Calculated properties

RaNiO3 in P63/mmc, temperature: 300 by r2SCAN+U => largest eigenvalue of κ_lat (r2SCAN+U, phonon BTE, T = 300 K) 58.12 W/m-K, lattice thermal conductivity along the least conductive direction at room temperature (r2SCAN+U) 3.36 W/m-K, κL,max/κL,min (r2SCAN+U, 300 K) 17.3, average lattice thermal conductivity of the isotopically pure crystal at room temperature (BTE, r2SCAN+U) 23.15 W/m-K, average frequency-normalised phonon broadening at room temperature at the r2SCAN+U level 1.3 %, wave-like tunneling fraction of the lattice thermal conductivity at room temperature from the Boltzmann transport equation with r2SCAN+U 1 %